First-principles data

r²SCAN+rVV10 run on β-Si₃N₄(0001) surface terminated with 6.0 NH₂ and 6.0 NH per nm², band of the scissor of NH2 bonded to Si (4 modes per cell) at the reacting site after the step Ru(dmbd)(CO)3 → Ru(dmbd)(CO)2* + CO (dmbd = 2,3-dimethylbutadiene), cell area 1.5 nm² (remark: such values missed their lab check in r2SCAN+rVV10; the product may have lower forms) finished: harmonic wave number of the lowest-energy mode in the band = 1524 cm⁻¹, upper end of the band's harmonic frequency range = 1566 cm⁻¹